First-principles data

GGA-PBEsol gives Co3Zn2O8 (P63mc) (+0.5% biaxial strain in the (0001) plane) a largest spin moment on one atom of 0.608 μB, an energy relative to the unstrained cell of 0.355 meV/atom and a mean in-plane stress, positive in tension of 1.718 GPa.

LDA gives rhombohedral nickel(II) oxide (NiO) (R-3m, #166) a largest spin moment on one atom of 1.119 μB. As measured, it has an ordered moment of 1.8 μB (NaCl type, rhombohedrally distorted, for Ni).

HSEsol gives a sheet of CrPCl (+1% uniaxial strain in its plane, at right angles to a shortest lattice vector) a largest spin moment on one atom of 2.865 μB.

r²SCAN predicts that orthorhombic Fe1 Ga1 O4 Sr1 (Pnma, #62) has a largest spin moment on one atom of 4.110 μB.